With DFT-LDA, we obtain for Ga3P2As (C2/m) a calculated direct band gap of 0.900 eV.

Calculations on a Co-on-Al substitution (CoAl) in gamma′-trinickel aluminide (1 in 8) with PBEsol+DMFT yield a maximum dynamically screened moment of a d shell in the paramagnetic state of 1.467 μ_B and a largest instantaneous d-shell magnetic moment of 1.839 μ_B.